Q: What does HSE06 give for monoclinic Ag4FeF8 (C2/m)?
A: The calculated energy band gap is 0.00 eV.